compound & symmetry & theory & volume per atom [Å3/atom] \\
\hline
HoFe4Ga4Al4 & I4/mmm & PBE & 14.6 \\